DFT results

cubic W in #229, Mo impurity on the (110) surface, surface: vicinal (5 4 -1), unreconstructed, step direction: [1-11], terrace width: 11.6 Å, coverage: 1 Mo per 8.2 Å of step, site: step-attached adatom
functional: GGA-PBEsol
height h above the ideal (unrelaxed) step edge: -0.29 Å
lateral position relative to the bulk-terminated step edge (lower-terrace side positive): 2.43 Å
nearest Mo–W separation: 2.42 Å